{"compound": "polar orthorhombic (Pca21) ZrO2 with Ti on 6.25% of the cation sites", "system": "(111) layer under equibiaxial strain of +3%, one Zr30Ti2O64 special quasi-random cell, domain-wall-free polarization reversal through the tetragonal phase", "method": "r²SCAN+rVV10", "remark": "not checked against measurements; the polar phase is strongly distorted", "switching barrier [meV per formula unit]": 21.7, "energy of the reversed state relative to the start, with the dopants left in place [meV per formula unit]": 12.7, "spontaneous polarization (half the charge switched along c) [μC/cm²]": 38.0, "spontaneous polarization (normal to the film) [μC/cm²]": 21.5}
{"compound": "adsorption system of POCl3 on hydroxylated Al2O3(0001) (α phase), 15.3 bridging OH nm^-2", "system": "not dissociated, surface concentration 0.73E14 cm-2", "method": "r²SCAN+rVV10", "shortest hydrogen bond (O-H···O, from the surface's H to the acceptor) [Å]": 2.21, "largest change in P-Cl bond length on adsorption [Å]": -0.018, "largest change in P-O bond length on adsorption [Å]": 0.007}
{"compound": "the gas-phase dissociative ionization e⁻ + Sc(OH) → Sc + OH⁺ + 2 e⁻", "method": "PBE0-D3(BJ)//ωB97X-D3(BJ)", "remark": "not checked against measurements", "thermochemical threshold energy at 0 K [eV]": 17.82}
{"compound": "bare Ru(0001)", "system": "reaction RuO4 → RuO3* + O* at a full inhibitor layer of bis(dimethylamino)dimethylsilane (bound by SiMe2(NMe2)2 → SiC6H17N2* + ½ H2; 1.9 per nm²), 1.57 nm² cell, gas at 10 Pa", "method": "transition-state theory on rev-vdW-DF2//r²SCAN+rVV10", "remark": "not checked against measurements; from a constrained structure, not a true saddle; other bonds change too; the adsorbed precursor is ionized, so this holds only at about one per cell; the inhibitors move aside, over an unknown barrier; with estimated vibrations", "log10 of the net rate per site in s⁻¹, ignoring competing reactions (150 °C)": 4.3, "log10 of the net rate per site in s⁻¹, ignoring competing reactions (250 °C)": 4.3, "log10 of the net rate per site in s⁻¹, ignoring competing reactions (350 °C)": 4.2}
{"compound": "the gas-phase reaction Nb(NtBu)(NEt2)3 + NH3 → Nb(NtBu)(NH2)(NEt2)2 + HNEt2", "method": "r²SCAN-D4//PBE0-D3(BJ)", "remark": "not checked against measurements; the barrier from the reactants' complex may be much higher", "activation enthalpy at 298 K (one step, from separated reactants) [kJ/mol]": 24.8}
{"compound": "underdense amorphous InGaZnO4 of density 5.24 g/cm³", "system": "Zn atom (bonded to 4 O; 3.53 Å from the defect) at an O vacancy holding two H (charge 0; as two H on metals; the missing O was bonded to 2 In and 2 Zn; nearest metals In at 1.9 Å, In at 2.2 Å, Zn at 2.3 Å, Zn at 2.3 Å and Ga at 3.4 Å)", "method": "HSE06 on r²SCAN geometries", "remark": "such values missed their lab check; a learned potential made the glass", "quadrupole coupling C_Q of ⁶⁷Zn [MHz]": -39.9}
{"compound": "diamond-cubic Ge", "space_group": "Fd-3m", "system": "vacancy of Ge next to interstitial O, at the measured lattice, charge -1, spin 1/2, about Cs symmetry, nucleus: Ge with 3 Ge at 2.46 to 2.55 Å, 3.19 Å from the atom with the most spin", "method": "DD-PBE0 on HSE06 geometries", "remark": "probably depends on the cell's size; sensitive to the k-mesh; the isotropic part lacks core polarization", "isotropic ⁷³Ge hyperfine coupling a [MHz]": -212, "axial ⁷³Ge hyperfine coupling b (A∥ = a + 2b) [MHz]": -5.10}
{"compound": "disordered RuO2 adlayer on Ru(0001) with surface OH coverage of 3.8 per nm² (model of native RuOx on Ru)", "system": "reaction O-H* + RuO4 → O* and (RuO4·H)*, in-plane cell area 1.57 nm²", "method": "r²SCAN+rVV10", "remark": "one patch of a glass that a learned potential made; other bonds change too", "H-O distance at the transition state (a bond that the reaction forms) [Å]": 1.22, "O-H distance at the transition state (a bond that the reaction breaks) [Å]": 1.22, "lower bound on the transition state's imaginary frequency [cm-1]": 1142}
{"compound": "the gas-phase reaction TiCl3(acac) → TiCl2(acac) + Cl", "system": "acac: acetylacetonato", "method": "a collision-limit estimate on ωB97M(2)//PBE0-D3(BJ)", "remark": "not checked against measurements", "log10 of an upper bound on the high-pressure rate constant in s⁻¹ (200 °C)": -16.7, "log10 of an upper bound on the high-pressure rate constant in s⁻¹ (300 °C)": -10.8, "log10 of an upper bound on the high-pressure rate constant in s⁻¹ (400 °C)": -6.7}
{"compound": "hydroxylated m-HfO2(-111) with terminal and bridging OH coverages of 2.3 and 2.3 nm⁻²", "system": "surface O atom (bonded to Hf, and to Ti of the adsorbate; accepting an H bond from O; 0.1 Å above the adsorbate-free surface's top heavy atom) beside the adsorbed product of the step O-H* + TiCl4 → O-TiCl3* + HCl, surface coverage 0.76 nm⁻²", "method": "HSE06 ΔSCF on r²SCAN+rVV10 geometries", "remark": "its lab check passed, but had no case like this; the product may have lower forms", "core-level O 1s binding energy (from the vacuum level of the adsorbate-free surface, calibrated to one measured line) [eV]": 535.48, "core-level O 1s binding-energy shift (relative to the substrate's own line) [eV]": 0.28}
{"compound": "C", "space_group": "Fd-3m", "system": "As on C's site next to N on C's site, in its lowest form at each charge", "method": "DFT (r2SCAN)", "remark": "the pair may not be bound", "relaxation volume (charge +2, Fermi level at the valence band top) [Å³]": 11.1, "relaxation volume (charge +2, Fermi level at the conduction band bottom) [Å³]": 12.7, "slope of the formation energy with tensile biaxial strain in the (001) plane (charge +2, Fermi level at the valence band top) [meV/%]": -556, "slope of the formation energy with tensile strain under uniaxial stress along [110] (charge +2, Fermi level at the valence band top, minimum over orientations) [meV/%]": -285, "slope of the formation energy with tensile strain under uniaxial stress along [110] (charge +2, Fermi level at the valence band top, maximum over orientations) [meV/%]": -263}
{"compound": "CHCHC* dissociation into CHC* and CH* on Rh(211)", "method": "rev-vdW-DF2", "C-C distance in the transition state (breaking bond) [Å]": 1.70, "magnitude of the transition state's imaginary frequency (rigid slab) [cm-1]": 270, "net Bader charge on the adsorbate in the transition state [e]": -0.65, "zero-point correction to the forward barrier [eV]": -0.08}
{"compound": "gas-phase oxidative addition of H2 to RuCl4 to form RuH2Cl4", "method": "PW6B95-D3(BJ)//ωB97X-D3(BJ)", "remark": "the same calculation in ωB97M-V missed its lab check on transition metals' reaction enthalpies; a ground state's spin is unsure; a structure keeps a stray imaginary mode; spin-contaminated; a species has a lower, rearranged form; the bond is only partly broken in the product", "reaction enthalpy at 298 K [kJ/mol]": 97.9}
{"compound": "single gas-phase pair of neutral Kr and Rh atoms", "system": "lowest-energy electronic solution found, head-on encounter, energy as ECM", "method": "scalar-relativistic ωB97M-V", "remark": "not checked against measurements", "distance of closest approach (at 1000 eV) [Å]": 0.652, "distance of closest approach (at 3000 eV) [Å]": 0.4659}
{"compound": "bare Mo(110)", "system": "reaction SiMe2(nBu)(NMe2) → C8H20NSi* + H* (by C-H scission; SiMe2(nBu)(NMe2) = butyl(dimethylamino)dimethylsilane), 1.12 nm² cell, gas at 10 Pa", "method": "transition-state theory on r²SCAN+rVV10", "remark": "this method missed its lab check on sticking probabilities; crowded by its periodic images", "Arrhenius activation energy of the reaction from the adsorbed state (250 °C) [eV]": 0.32, "log10 of the prefactor of the reaction from the adsorbed state in s⁻¹ (250 °C)": 12.5, "log10 of the rate constant of the reaction from the adsorbed state in s⁻¹ (250 °C)": 9.5, "log10 of the reverse rate constant in s⁻¹ (250 °C)": -0.1, "log10 of the reaction probability per collision (250 °C)": 0.0}
{"compound": "amorphous SiO2 with a methylated surface, used as a model of SiOCH, having 2.8 Si-CH3 and 1.4 OH per square nanometer", "system": "reaction O-H* + SiH2(NEt2)2 → O-SiH2(NEt2)* + HNEt2 (SiH2(NEt2)2 = bis(diethylamino)silane) at a full inhibitor layer of (dimethylamino)trimethylsilane (bound by SiMe3(NMe2) + H* → SiC3H9* + C2H7N; 0.7 per nm²), at a gas pressure of 10 Pa, in a 1.45 nm² simulation cell", "method": "transition-state theory on r²SCAN+rVV10", "remark": "not checked against measurements; a higher saddle may lie on the way; an unconfirmed saddle; one patch of a glass that a learned potential made; the by-product is still bonded; the slab may have a lower form; with estimated vibrations", "log10 of the net rate per site in s⁻¹, ignoring competing reactions (150 °C)": -8.5, "log10 of the net rate per site in s⁻¹, ignoring competing reactions (250 °C)": -7.6, "log10 of the net rate per site in s⁻¹, ignoring competing reactions (350 °C)": -6.9}